DFT results

PmTaBr8 (P4/mmm) | r2SCAN+rVV10 | density 4.31 g/cm³ | energy above competing phases 192 meV/atom
LiSm2YTe5 (Cmc21) | r2SCAN+rVV10 (remark: 4f moments left out) | net magnetic moment 0.00 μB/atom